Computed values

r²SCAN run on Gd2Co7 (R-3m, rhombohedral) finished: Bader partial charge averaged over Gd sites = 1.37 e, Bader partial charge averaged over Co sites = -0.39 e
r2SCAN+rVV10 run on CsSb2 (C2/m, monoclinic) finished: Bader partial charge averaged over Cs sites = 0.73 e, Bader partial charge averaged over Sb sites = -0.36 e
r²SCAN run on MgZr2S4 (P2/m, monoclinic) finished: Bader partial charge averaged over Mg sites = 1.70 e, Bader partial charge averaged over Zr sites = 1.92 e, Bader partial charge averaged over S sites = -1.38 e
r²SCAN run on HfZr3O8 (P1, triclinic) finished: Bader partial charge averaged over Hf sites = 2.74 e, Bader partial charge averaged over Zr sites = 2.69 e, Bader partial charge averaged over O sites = -1.35 e
r²SCAN run on Sr2Ru2Si2C (C2/m) finished: Bader partial charge averaged over Sr sites = 1.39 e, Bader partial charge averaged over Ru sites = -0.73 e, Bader partial charge averaged over Si sites = -0.17 e, Bader partial charge averaged over C sites = -0.99 e
r²SCAN run on Sc2PdGe (P2_1/m, monoclinic) finished: Bader partial charge averaged over Sc sites = 1.59 e, Bader partial charge averaged over Pd sites = -1.66 e, Bader partial charge averaged over Ge sites = -1.52 e
r²SCAN run on Zr3MnCo7Ir (R3m, rhombohedral) finished: Bader partial charge averaged over Zr sites = 1.50 e, Bader partial charge averaged over Mn sites = 0.57 e, Bader partial charge averaged over Co sites = -0.51 e, Bader partial charge averaged over Ir sites = -1.51 e
r2SCAN+U run on MnSc2TiO6 (P2_1/c, monoclinic) finished: Bader partial charge averaged over Mn sites = 1.54 e, Bader partial charge averaged over Sc sites = 2.10 e, Bader partial charge averaged over Ti sites = 2.37 e, Bader partial charge averaged over O sites = -1.35 e
r²SCAN run on MgGeF6 (R-3, rhombohedral) finished: Bader partial charge averaged over Mg sites = 1.81 e, Bader partial charge averaged over Ge sites = 2.85 e, Bader partial charge averaged over F sites = -0.78 e
r2SCAN+U run on fredrikssonite (Mg2MnO2(BO3)) finished: Bader partial charge averaged over Mg sites = 1.76 e, Bader partial charge averaged over Mn sites = 1.82 e, Bader partial charge averaged over B sites = 2.41 e, Bader partial charge averaged over O sites = -1.55 e
r2SCAN+rVV10 run on TlBBr3 (P2_1/c, monoclinic) finished: Bader partial charge averaged over Tl sites = 0.73 e, Bader partial charge averaged over B sites = 1.05 e, Bader partial charge averaged over Br sites = -0.59 e
r²SCAN run on YZr4Ru5 (P4/mmm, tetragonal) finished: Bader partial charge averaged over Y sites = 1.52 e, Bader partial charge averaged over Zr sites = 1.57 e, Bader partial charge averaged over Ru sites = -1.56 e
r2SCAN+rVV10 run on C17H11Cl2CuHgN5 (P-1, triclinic) finished: Bader partial charge averaged over Cu sites = 1.09 e, Bader partial charge averaged over Hg sites = 0.83 e, Bader partial charge averaged over C sites = 0.28 e, Bader partial charge averaged over N sites = -1.33 e, Bader partial charge averaged over H sites = 0.12 e, Bader partial charge averaged over Cl sites = -0.67 e
r²SCAN run on Ti2Pd3Cu2 (C2/m, monoclinic) finished: Bader partial charge averaged over Ti sites = 1.46 e, Bader partial charge averaged over Pd sites = -0.69 e, Bader partial charge averaged over Cu sites = -0.43 e
r2SCAN+rVV10 run on Te3SeO8 (P-1, triclinic) finished: Bader partial charge averaged over Te sites = 2.50 e, Bader partial charge averaged over Se sites = 2.07 e, Bader partial charge averaged over O sites = -1.20 e
r2SCAN+rVV10 run on C18H18N6O12 (P-1, triclinic) finished: Bader partial charge averaged over C sites = 0.33 e, Bader partial charge averaged over H sites = 0.21 e, Bader partial charge averaged over O sites = -0.75 e, Bader partial charge averaged over N sites = -0.13 e